Cd2SnGeP4 [Aem2]
functional: HSEsol
remark: doubtful: it includes the strain energy of another functional's geometry
energy relative to the I-4 order: 32.71 meV/atom